Calculated properties

compound; space group; system; method; remark; result
Co4SiGe; Pmc21, no. 26; -; MACE-MPA-0 (machine-learned potential); -; "shear modulus (Hill average) 89.60 GPa; Young's modulus (Hill average) 236.0 GPa; Poisson's ratio (Hill average) 0.317; longitudinal speed of sound in a polycrystal 6.318 km/s; transverse speed of sound in a polycrystal 3.269 km/s; elastic Debye temperature 488.3 K"
HfRuGa2; Cmcm, no. 63; with the lattice vectors of HfCoGa2; HSE; -; density of states within about 0.2 eV of the Fermi level 0.554 states/eV per atom
HfFeBC; P4/nmm, no. 129; +1.5% biaxial strain parallel to (001); OFR2; not the ground state; magnetic moment 0.30 μB per atom
Cu2ZnSiS2Se2; Fmm2, no. 42; under an applied pressure of 12 GPa; r²SCAN; -; volume 17.3 Å³ per atom
Hf2FeSi; I-4m2, no. 119; -; HSE; doubtful: the cells may be in different spin or electronic states, so their differences needn't come from the stated change; formation energy -0.23 eV per atom
UCo4In; F-43m; -; PET-OMat-S (machine-learned potential); -; volume 14.0 Å³ per atom
Sc8ZrP6; R-3, no. 148; under an applied pressure of 1.5 GPa; LDA; -; volume 18.8 Å³ per atom
NpAsSe; P4/nmm, no. 129; -; GGA-PBEsol; -; magnetic moment 1.19 μB per atom